Calculated properties

monoclinic hafnium dioxide (space group No. 14), Ti_{Hf}–C_{O} pair, charge -1, spin 1/2, on the O site with 4 Hf at a mean 2.20 Å, about C1 symmetry, nucleus: O with 3 Hf at 2.04 to 2.15 Å, 2.93 Å from the atom with the most spin by r2SCAN on HSE06 geometries (remark: this charge is never the stable one) => ¹⁷O CQ -0.61 MHz, spin density integrated over the atom's Voronoi cell 0.028 electrons
hafnium orthosilicate (space group No. 141), Ti_{Hf}–Si_{Hf} pair, charge -1, spin 1/2, about Cs symmetry, nucleus: O with 1 Si at 1.63 Å, 1 Ti at 2.11 Å and 1 Hf at 2.23 Å, 2.11 Å from the atom with the most spin, mean of 2 alike by r2SCAN on HSE06 geometries => ¹⁷O CQ -3.03 MHz, spin density integrated over the atom's Voronoi cell -0.002 electrons
monoclinic ZrO2 (space group P21/c), Mg on Zr's site next to Si on Zr's site, charge -1, spin 1/2, about C1 symmetry, nucleus: O with 3 Zr at 2.06 to 2.18 Å, 2.51 Å from the atom with the most spin by hybrid DFT (HSE06) (remark: this charge is never the stable one; the sign means little, as η is near 1) => ¹⁷O CQ -0.92 MHz, EFG asymmetry (Vxx − Vyy)/Vzz 0.95
α-aluminium oxide, Zr_{Al}–Y_{Al} pair, charge -1, spin 1, about C1 symmetry, nucleus: O with 2 Al at 1.73 to 1.81 Å, 1 Y at 2.10 Å and 1 Zr at 2.14 Å, 2.14 Å from the atom with the most spin by r2SCAN on HSE06 geometries => ¹⁷O CQ -2.54 MHz, spin density integrated over the atom's Voronoi cell 0.083 electrons
HZO (space group No. 7), Ti_{Hf}–Al_{Zr} pair, polar orthorhombic phase, Hf and Zr in alternate (001) planes, charge -2, spin 1/2, about C1 symmetry, nucleus: O with 1 Ti at 2.02 Å and 2 Zr at 2.03 to 2.15 Å, 2.02 Å from the atom with the most spin by r2SCAN on HSE06 geometries => ¹⁷O CQ 1.50 MHz, spin density integrated over the atom's Voronoi cell 0.001 electrons
rutile TiO2 (space group P42/mnm), Ru on Ti's site, charge +2, spin 1, about C2 symmetry, nucleus: O with 1 Ru at 1.80 Å and 2 Ti at 2.13 Å, 1.8 Å from the atom with the most spin by r2SCAN on HSE06 geometries => ¹⁷O CQ -3.48 MHz, spin density integrated over the atom's Voronoi cell 0.114 electrons